Calculated properties

Within HSEsol, a two-dimensional (2D) nanosheet of ordered Mo0.5W0.5S2 (+4.5% uniaxial strain in its plane, at right angles to a shortest lattice vector) is found to have a calculated energy band gap of 1.88 eV.
ordered In1.5Ga0.5O3 [R3, rhombohedral] was studied in HSE06@PBE, where its calculated energy band gap equals 2.92 eV.